gaseous PtO(OH)⁻, triplet, anion of: hydroxooxoplatinum / B2GP-PLYP-D3(BJ)//ωB97X-D3(BJ) (remark: the singlet is spin-contaminated, so the true gap is probably about twice this) / Eel(S = 0) − Eel(S = 1): 0.21 eV
diamond cubic Si (Fd-3m), C on Si's site next to interstitial F, charge 0, spin 1/2, about Cs symmetry, nucleus: Si with 4 Si at 2.35 to 2.39 Å, 5.14 Å from the atom with the most spin / DD-PBE0 on HSE06 geometries (remark: this charge is never the stable one; probably depends on the cell's size) / site spin magnetisation (Voronoi-cell integration): 0.020 electrons
interstitial H atom in the vicinity of the a-HfO2/a-InGaZn4O7 interface, site in a-InGaZn4O7 at 1.6 Å from interface no. 2, bound to 1 O in the +1 state and to 1 Hf plus 2 Zn in the -1 state / DFT-HSE06 (remark: one site in one model; shallow levels aren't counted) / q for E_VBM ≤ EF ≤ E_CBM in a-InGaZn4O7: 1 e
CH4/Mo(110) / optB88-vdW//rev-vdW-DF2 (remark: the same calculation in rev-vdW-DF2 missed its lab check on binding energies) / Gibbs free energy change on adsorption (harmonic) at 200 °C and 10 Pa: 0.61 eV / Gibbs free energy change on adsorption (harmonic) at 300 °C and 10 Pa: 0.76 eV / Gibbs free energy change on adsorption (harmonic) at 400 °C and 10 Pa: 0.90 eV